Calculated properties

We ran harmonic transition-state theory on RPBE//rev-vdW-DF2 on SiH3CH3* → CH3* + SiH3* on tetragonal MoSi2(112) (Si-terminated) with 6.5 Br/nm² preadsorbed (1.24 nm² surface supercell) (remark: the surface itself rearranges; the layer has a lower arrangement that the search missed; the layer rearranges into a higher form than its reference, and a lower one may exist; the reactant is unbound in this method, so this means little) and found that its log10 of the forward rate constant in s⁻¹ (200 °C) is -25.1, its log10 of the forward rate constant in s⁻¹ (300 °C) is -18.9 and its log10 of the forward rate constant in s⁻¹ (400 °C) is -14.5.

We ran rev-vdW-DF2 on solid Cr(C7H8)(C7H5N) (C7H8 has SMILES Cc1ccccc1, C7H5N has SMILES N#Cc1ccccc1) (molecular crystal, orthorhombic, Pbca, Z = 8) and found that its mean Cr-C bond length is 2.148 Å, its shortest intermolecular N-H contact is 2.56 Å, its shortest intermolecular C-H contact is 2.70 Å and its shortest intermolecular H-H contact is 2.13 Å.

When an O atom (bonded to 1 In, 1 Ga and 1 Zn; 3.90 Å from the defect) at interstitial H (charge +1; as a hydroxyl; nearest metals In at 2.4 Å, In at 2.6 Å, Ga at 3.0 Å, In at 3.1 Å and In at 3.3 Å) in non-crystalline In–Ga–Zn oxide with [In]:[Ga]:[Zn] = 3:2:1 is calculated with LAK on r2SCAN geometries (remark: such values missed their lab check; a learned potential made the glass), the quadrupole coupling C_Q of ¹⁷O is 4.15 MHz.

We ran rev-vdW-DF2 on Ag(111) with adsorbed CH4 and no other surface species or termination layer (molecularly adsorbed at 0.87 per nm²) (remark: the same calculation in r2SCAN+rVV10 missed its lab check) and found that its adsorption energy (negative if bound) is -0.10 eV.

We ran rev-vdW-DF2 on conversion of Mo(acac)* and O* into Mo* and CH3C(O)2CHC(CH3)O* on an Mo(111) slab (acac: acetylacetonate) (remark: this method puts whole depositions too far uphill) and found that its reaction energy (each species adsorbed separately) is 0.67 eV.

We ran binary-encounter-Bethe (BEB) theory on G0W0 levels//ωB97X-D3(BJ) on gaseous Sc(OH)(OEt)2 (name: diethoxo(hydroxo)scandium) (remark: not checked against measurements) and found that its total electron-impact ionization cross section at 10 eV is 0.0169 Å², its total electron-impact ionization cross section at 12 eV is 0.819 Å², its total electron-impact ionization cross section at 15 eV is 2.91 Å², its total electron-impact ionization cross section at 20 eV is 7.52 Å², its total electron-impact ionization cross section at 30 eV is 14.2 Å² and its total electron-impact ionization cross section at 50 eV is 20.0 Å².

We ran r2SCAN+rVV10 on beryllium- and silicon-codoped wurtzite AlN, with 16.7% and 16.7% of cation sites occupied, respectively (stress-free, single Al32Be8Si8N48 special quasirandom structure, lowest-barrier path found without constraints for polarization reversal in 48 formula units) and found that its volume per cation site (at the transition state) is 19.87 Å³, its c/a ratio (at the transition state) is 1.621 and its calculated band gap (at the transition state) is 4.1 eV.

We ran r2SCAN+rVV10 on a surface Pt atom (bonded to 9 Pt, and to Cl of the adsorbate; level with the adsorbate-free surface's top heavy atom; one of 4 alike) beside the adsorbed product of the step WCl5 → WCl4* + Cl* on clean Pt(111) (surface concentration Γ = 0.94 nm⁻²) (remark: the program warned about the relaxation's electronic state; the product may have lower forms) and found that its shortest bond length Pt-Pt is 2.67 Å, its longest bond length Pt-Pt is 3.01 Å and its bond length Pt-Cl (to the adsorbate) is 2.46 Å.

We ran HSE06 hybrid DFT on a Bi–Zn defect pair (Bi(Si)–Zn(Si)) in Si (charge 0, spin 1/2, about Cs symmetry, nucleus: Si with 1 Zn at 2.33 Å and 3 Si at 2.33 to 2.35 Å, 4.03 Å from the atom with the most spin, mean of 2 alike) (remark: probably depends on the cell's size; rough, as it's sensitive to the k-mesh; the isotropic part lacks core polarization) and found that its isotropic ²⁹Si hyperfine coupling a is -7.48 MHz and its axial ²⁹Si hyperfine coupling b (A∥ = a + 2b) is -5.75 MHz.

When a surface N atom (bonded to 2 H and Al, and to Mo of the adsorbate; donating an H bond to N; level with the adsorbate-free surface's top heavy atom) beside intact adsorbed MoO2Cl2 on AlN(10-10), with one NH2 on each top Al and one H on each top N (coverage 1.08 per nm²) is calculated with r2SCAN on r2SCAN+rVV10 geometries, the Bader charge of N (ground state) is -1.53 e and the Bader charge of N (with the core hole, counting its charge) is -1.41 e.

When the product complex of the gas-phase protolysis NbH2F3 + H2 → NbH3F2 + HF (singlet) is calculated with ωB97X-D3(BJ), the entropy at 298 K and 1 bar relative to the separated reactants is -84.9 J/(mol K) and the total Hirshfeld charge on the first reactant's atoms is -0.11 e.

We ran HSE06 hybrid DFT on a Ga–Si defect pair (Ga(Al)–Si(Al)) in theta-Al2O3 (charge 0, spin 1/2, on the Al site with 4 O at a mean 1.77 Å and the Al site with 4 O at a mean 1.77 Å, about C1 symmetry, nucleus: Si with 4 O at 1.66 to 1.72 Å, part of the defect and with the most spin) (remark: this charge is never the stable one; the isotropic part lacks core polarization) and found that its isotropic ²⁹Si hyperfine coupling a is -346 MHz and its axial ²⁹Si hyperfine coupling b (A∥ = a + 2b) is -23.7 MHz.

We ran LC-ωPBE-D3(BJ)/SMD//B3LYP-D4 on the aqueous cleavage of the Si-P bond of SiH2(OH)-PH2 (a cluster model of phosphorus-doped silicon) by water (helped by NH3) (3 additional explicit H₂O, etchant at 1 mol L⁻¹, associative reaction path) (remark: this method missed its lab check) and found that its Gibbs energy of the reactant complex relative to the separated reactants (25 °C) is 16.3 kJ/mol, its Gibbs energy of the first transition state relative to the separated reactants (Si-O forms and H transfer, 25 °C) is 46.3 kJ/mol, its Gibbs energy of the first intermediate relative to the separated reactants (adduct, 25 °C) is 40.3 kJ/mol, its Gibbs energy of the second transition state relative to the separated reactants (Si-P breaks, 25 °C) is 49.6 kJ/mol, its Gibbs energy of the second intermediate relative to the separated reactants (with the bond broken and a new group on the center, 25 °C) is 19.3 kJ/mol and its Gibbs energy of the third transition state relative to the separated reactants (H transfer, 25 °C) is 25.6 kJ/mol.

We ran r2SCAN meta-GGA on Pca2₁ HfO2 with 12.5% Ce on the cation sites ((111) layer under equibiaxial strain of -2%, one Hf28Ce4O64 special quasi-random cell, domain-wall-free switching with interchange of spacer and polar sublayers) (remark: not checked against measurements) and found that its switching barrier is 39.2 meV per formula unit, its energy of the reversed state relative to the start, with the dopants left in place is 7.3 meV per formula unit and its spontaneous polarization (half the charge switched along c) is 48.9 μC/cm².

We ran ωB97X-D3(BJ) on the gas-phase silylation Co(tmeda)Cl2 + SiHCl3 → Co(SiCl3)(tmeda)Cl + HCl (tmeda: tetramethylethylenediamine) and found that its Co-Si distance (new bond in the first product) is 2.38 Å, its Co-Si Mayer bond order (new bond in the first product) is 0.87, its Hirshfeld charge on the Co in the first product is 0.19 e, its H-Cl distance (new bond in the second product) is 1.28 Å and its H-Cl Mayer bond order (new bond in the second product) is 0.99.

When Pt(OH)4(H2O)2 + C2H8N2 = Pt(C2H8N2)(OH)4 + 2 H2O (aqueous) (ligand, in any protonation state: ethylenediamine) is calculated with ωB97M-V/SMD//B3LYP-D4 with 12 explicit outer waters (remark: not checked against measurements, and ωB97M-V/SMD's mean absolute error on binding constants is 2.5 log units; a structure keeps a stray imaginary mode), the log10 of the equilibrium constant at 25 °C is 26.7 and the standard Gibbs energy of reaction at 25 °C is -152.4 kJ/mol.

When B hopping between interstitial positions in Si2 Ti1 in Cmcm, No. 63 (kick-out path with B replacing lattice Si, fastest axis [001]) is calculated with r2SCAN + harmonic transition-state theory (remark: not checked against measurements; one hop wasn't confirmed by a DFT saddle, so a barrier may be higher; most of the impurity would be trapped at vacancies, so a measured diffusivity would be lower; reaching this path from the most stable site may cost more), the log10 of the diffusivity in m²/s (100 °C) is -24.6, the log10 of the diffusivity in m²/s (400 °C) is -16.4, the log10 of the diffusivity in m²/s (800 °C) is -12.5, the activation energy of diffusion (Arrhenius slope at 400 °C) is 1.38 eV and the log10 of the diffusion prefactor D0 in m²/s (400 °C) is -6.0.

We ran HSE06 on r2SCAN geometries on an O atom (bonded to 3 Ga; 3.97 Å from the defect) at interstitial H (charge +1; as a hydroxyl; nearest metals Ga at 2.5 Å, Zn at 2.5 Å, Zn at 2.8 Å, Ga at 3.0 Å and Zn at 3.3 Å) in amorphous Ga-Zn-O with Ga:Zn = 1:2 (remark: such values missed their lab check; a learned potential made the glass; includes a lasting rearrangement of the glass) and found that its quadrupole coupling C_Q of ¹⁷O is 6.53 MHz.

We ran r2SCAN meta-GGA on hexagonal GaN (P63mc) with Mn substituting for 2.78% of the Ga atoms (1.2×10²¹ cm⁻³) (periodic array of neutral dopants, at the undoped r2SCAN lattice, a competing form, site symmetry 3m) (remark: not checked against measurements) and found that its energy relative to the preferred form with site symmetry 3m is 1.33 eV, its mean nearest-neighbor distance of Mn is 1.910 Å, its shortest nearest-neighbor distance of Mn is 1.903 Å, its longest nearest-neighbor distance of Mn is 1.930 Å and its displacement of Mn from the lattice site is 0.02 Å.

When substitutional Ga on the In site at the P-core 90° Shockley partial in In1 P1 in F-43m, No. 216 (Burgers vector 1/6⟨112⟩, line along ⟨110⟩, glide plane (111), core structure: glide set, with the double-period reconstruction, one defect per 16.7 Å of line) is calculated with HSE06 on r2SCAN geometries (remark: the same calculation in r2SCAN missed its lab check in Si), the binding energy to the dislocation (positive if they attract, charge 0) is 0.19 eV.

We ran r2SCAN meta-GGA on V_O+NH near the interface of amorphous HfO2 on amorphous InGaZn4O7 (d_int = 0.6 Å (in a-InGaZn4O7, from interface #1)) (remark: one site in one model; one charge is only metastable; the glass itself may hold the carrier; the passivant doesn't stay bonded at the defect; includes a wider rearrangement of the stack; the same calculation in HSE06 missed its lab check) and found that its transition level above valence band of amorphous InGaZn4O7 (+4/+3) is 1.41 eV.

When a Ti atom (bonded to 4 Br, and to Co and 3 Si of the surface) of intact adsorbed TiBr4 on clean CoSi2(111) with the surface stacking sequence Si/Co/Si (surface concentration Γ = 0.91 nm⁻²) is calculated with RPBE ΔSCF on r2SCAN+rVV10 geometries (remark: its lab check passed, but had no case like this; partly dissociated, with a bond stretched by over 18%; its calibration, in a metal, may not carry over; at best metastable, as a reacted form is lower; less sure for a transition metal in a compound), the core-level Ti 2p3/2 binding energy (from the Fermi level, calibrated to one measured line) is 454.99 eV.

When an O atom (bonded to C and Al; accepting 2 H bonds from O) of intact adsorbed AlMe2(OiPr) on (0001)-oriented β-Si3N4 with surface concentrations of 6.0 × 10¹⁴ OH/cm² and 6.0 × 10¹⁴ NH/cm² (surface concentration Γ = 0.67 nm⁻²) is calculated with PBEsol ΔSCF on r2SCAN+rVV10 geometries (remark: not checked against measurements; the surface is metastable, as it has a lower form), the core-level O 1s binding-energy shift (relative to O bonded to C and Al in gaseous AlMe2(OiPr)) is -0.08 eV.

When a Ga–N defect pair (Ga(Zr)–N(O)) in monoclinic ZrO2 in P21/c, No. 14 (charge -1, spin 1/2, on the O site with 3 Zr at a mean 2.09 Å, about C1 symmetry, nucleus: Zr with 6 O at 2.04 to 2.27 Å and 1 N at 2.20 Å, 2.2 Å from the atom with the most spin) is calculated with r2SCAN on HSE06 geometries (remark: this charge is never the stable one), the quadrupole coupling eQVzz/h of ⁹¹Zr is -20.9 MHz and the net spin on the atom (in its Voronoi cell) is -0.003 electrons.

When the reaction GeH4(g) → GeH3* + H* (dissociative adsorption; GeH3 goes to the In rest atom and H to the In adatom) at an adatom and the nearest rest atom (bare In and bare In) on In-adatom-stabilized clean InN(0001)-(2×2) surface (surface cell area 1.30 nm²) is calculated with r2SCAN+rVV10, the Ge-In distance at the transition state (a bond that the reaction forms) is 2.86 Å, the H-In distance at the transition state (a bond that the reaction forms) is 2.28 Å, the Ge-H distance at the transition state (a bond that the reaction breaks) is 1.78 Å and the lower bound on the transition state's imaginary frequency is 585 cm-1.

When H(ads) on Al3Ti(110) (Al termination, CH3CH(CH3)O precoverage 3.6 nm⁻²) (1.4 nm² surface supercell) is calculated with rev-vdW-DF2, the net Bader charge on the adsorbate is -0.79 e, the work function change on adsorption is -0.01 eV and the highest harmonic wavenumber of the adsorbate is 1283 cm-1.

We ran r2SCAN+rVV10 on a wurtzite Al0.86Sc0.14N(0001) film sandwiched between V-terminated VN(111) electrodes under short-circuit conditions (8 cation planes in the film, cation-ordered with zigzag chains of the minority species, lattice mismatch taken up by straining the rock-salt VN, sharp-interface monodomain model) (remark: the same calculation in HSE06 missed its lab check) and found that its electron barrier (interface that the polarization points away from) is 1.13 eV, its electron barrier (interface that the polarization points toward) is 2.10 eV, its hole barrier (interface that the polarization points away from) is 2.80 eV and its hole barrier (interface that the polarization points toward) is 1.83 eV.

We ran HSE06 on r2SCAN geometries on a Zn atom (bonded to 4 O; 2.04 Å from the defect) at an O vacancy (charge 0; the missing O was bonded to 2 In and 2 Zn; nearest metals In at 1.8 Å, In at 1.9 Å, Zn at 2.0 Å, Zn at 2.6 Å and Ga at 3.7 Å) in non-crystalline In–Ga–Zn oxide with [In]:[Ga]:[Zn] = 5:1:6 (remark: such values missed their lab check; a learned potential made the glass) and found that its quadrupole coupling C_Q of ⁶⁷Zn is -24.4 MHz.

We ran r2SCAN on HSE06 geometries on a Sn–vacancy defect pair (Sn(Ga)–v(N)) in Ga1 N1 (charge +1, spin 1/2, about C1 symmetry, nucleus: N with 3 Ga at 1.95 Å and 1 Sn at 2.10 Å, 5.05 Å from the atom with the most spin) and found that its quadrupole coupling eQVzz/h of ¹⁴N is 0.65 MHz and its net spin on the atom (in its Voronoi cell) is 0.048 electrons.

When the reaction Mo(N(CH3)2)4(NH)* + H* → Mo(N(CH3)2)3(NH)* + HN(CH3)2* on Mo/N-terminated β-Mo2N(001) is calculated with optB88-vdW//rev-vdW-DF2 (remark: this method puts whole depositions too far uphill), the reaction energy (each species adsorbed separately) is -1.00 eV.

When the transition state for the gas-phase protolysis reaction Ta(NH2)Br4 + NH3 → Ta(NH2)2Br3 + HBr (spin multiplicity 1, reaction step 1/2) is calculated with ωB97X-D3(BJ), the magnitude of the imaginary frequency is 79 cm-1 and the total Hirshfeld charge on the first reactant's atoms is -0.21 e.

We ran r2SCAN+rVV10 on the ligand transfer F* + SiH4 → H* + SiH3F, which hands H to a top Li atom (originally bonded to 5 F) on LiF (100) (surface unit cell of 1.18 nm²) (remark: not checked against measurements; the product has a lower form) and found that its reaction energy (from the separated reactants to the separated products) is 3.50 eV.